Simulation summary

Crystal & Symmetry & Case & Method & Remark & Result \\
\hline
reidite (ZrSiO4) & I41/a & Si on Zr's site & r2SCAN with HSE06 band edges & - & full width at half maximum of the emission band at 300 K for hole capture at charge -1 0.79 eV \\
AgCu₂TaS₄(101) surface & P4̄2m & top layer a half-occupied layer of AgCu, then S, from the bulk band edges & r2SCAN & - & ionization energy 5.5 eV \\
Cu₂HgSiTe₃Se(010) surface & Cm & top layer CuTe, then HgSiTeSe & r2SCAN+rVV10 & - & Δz of surface Te (positive away from the slab center) 0.25 Å; Δz of surface Cu (positive away from the slab center) -1.02 Å \\
Y₂CrS₄(010) surface & Pca2₁ & top layer S (out of YCrS₃), then YCrS₂ (out of YCrS₃) and Y & r2SCAN & - & direction-averaged surface stress (tensile positive) 0.0 N/m \\
tau-manganese aluminum(101) surface & - & top layer MnAl, then MnAl & r2SCAN & - & work function Φ 4.7 eV \\
Ba₂SrUO₆ & R3̄ & barium monovacancy, in the growth that favours it most & r2SCAN with HSE06 band edges & The perfect crystal gains by a distortion that a defect or a carrier set off in another calculation, so it is probably unstable at 0 K, and these numbers are for the undistorted form & defect formation enthalpy with the Fermi energy at midgap 1.22 eV \\
Ca₂ScMoO₆(010) surface & P2₁/c & top layer O, then O and Ca, from the bulk band edges & HSE06 & - & ionization energy 5.0 eV \\
MgPd₅P & P4/mmm & Al as a dilute alloying solute & r2SCAN & it replaces Mg & enthalpy of dissolution per solute atom at saturation -0.14 eV; ΔV -3.0 Å³ per solute atom \\
aluminium arsenide & - & arsenic-site oxygen complexed with arsenic-site oxygen & HSE06 & the host may rearrange around O_As–O_As(0) & pairing energy for (O_As–O_As)⁰ formed from O_As⁰ + O_As⁰ (positive if bound) 1.71 eV \\
Mg₅CdO₆ & C2/m & magnesium-site aluminum, site 2a at 0 0 0, in the growth that favours it most & r2SCAN with HSE06 band edges & - & defect formation enthalpy with the Fermi energy at midgap 0.40 eV \\
beta-Ga2O3 & C2/m & Ge on Ga's site next to N on O's site & PBE0 & - & pairing energy for (Ge_Ga–N_O)²⁺ formed from Ge_Ga⁺ + N_O⁺ (positive if bound) -0.43 eV; pairing energy for (Ge_Ga–N_O)⁺ formed from Ge_Ga⁺ + N_O⁰ (positive if bound) 0.12 eV; pairing energy for (Ge_Ga–N_O)⁰ formed from Ge_Ga⁺ + N_O⁻ (positive if bound) 0.83 eV \\
TlSnPS4 & Pna21 & (100) surface, ending in 2 S over P & r2SCAN+rVV10 & - & direction-averaged surface stress (tensile positive) 0.3 N/m \\